Calculated properties

Crystal  Case  Functional  Remark  Formation energy [eV]
NiCuC4N4  point defect V_{C}^{×} in a sheet, 20-site supercell, all Δμ = 0 relative to the elemental phases  r²SCAN  doubtful: it includes the strain energy of another functional's geometry  3.48